amorphous InGaZnO4, O atom (bonded to 1 In, 2 Ga and 1 Zn; 3.14 Å from the defect) at interstitial H (charge -1; as a hydroxyl; nearest metals Zn at 2.4 Å, Ga at 2.7 Å, In at 2.8 Å, In at 2.9 Å and Zn at 3.3 Å) by r²SCAN (remark: such values missed their lab check; a learned potential made the glass; metals trap two of the electrons, and in HSE06 such forms are almost never as stable as charge +1; includes a lasting rearrangement of the glass) -> nuclear quadrupole coupling constant C_Q of ¹⁷O -2.51 MHz, EFG asymmetry parameter η 0.64
amorphous-phase Ga2O3, O atom (bonded to 3 Ga; 3.23 Å from the defect) at interstitial H (charge +1; as a hydroxyl; nearest metals Ga at 2.5 Å, Ga at 2.7 Å, Ga at 2.8 Å, Ga at 2.8 Å and Ga at 2.8 Å) by HSE06 on r²SCAN geometries (remark: such values missed their lab check; a learned potential made the glass) -> nuclear quadrupole coupling constant C_Q of ¹⁷O 6.77 MHz
amorphous In-Ga-Zn-O (In:Ga:Zn = 1:4:1), O atom (bonded to 3 Ga; 3.30 Å from the defect) at an O vacancy (charge 0; the missing O was bonded to 1 In and 2 Ga; nearest metals Ga at 1.3 Å, Ga at 1.7 Å, In at 2.5 Å, Ga at 3.1 Å and Ga at 3.4 Å) by HSE06 on r²SCAN geometries (remark: such values missed their lab check; a learned potential made the glass) -> nuclear quadrupole coupling constant C_Q of ¹⁷O 4.35 MHz
amorphous In-Ga-Zn-O (In:Ga:Zn = 2:1:1), O atom (bonded to 3 In; 3.94 Å from the defect) at an O vacancy (charge 0; the missing O was bonded to 4 In; nearest metals In at 1.7 Å, In at 1.9 Å, In at 2.4 Å, In at 2.7 Å and In at 3.6 Å) by HSE06 on r²SCAN geometries (remark: such values missed their lab check; a learned potential made the glass) -> nuclear quadrupole coupling constant C_Q of ¹⁷O -5.50 MHz
amorphous In-Ga-Zn-O (In:Ga:Zn = 5:1:6), O atom (bonded to 1 In and 3 Zn; 2.41 Å from the defect) at interstitial H (charge +1; as a hydroxyl; nearest metals Zn at 2.2 Å, Zn at 2.3 Å, Zn at 2.4 Å, In at 2.8 Å and In at 2.9 Å) by r²SCAN (remark: such values missed their lab check; a learned potential made the glass; the sign means little, as η is near 1) -> nuclear quadrupole coupling constant C_Q of ¹⁷O 1.72 MHz, EFG asymmetry parameter η 0.94
amorphous In2O3, O atom (bonded to 3 In; 3.63 Å from the defect) at an O vacancy holding one H (charge +1; as H on metal; the missing O was bonded to 3 In; nearest metals In at 1.9 Å, In at 2.3 Å, In at 2.4 Å, In at 3.4 Å and In at 4.0 Å) by r²SCAN (remark: such values missed their lab check; a learned potential made the glass) -> nuclear quadrupole coupling constant C_Q of ¹⁷O 3.90 MHz, EFG asymmetry parameter η 0.60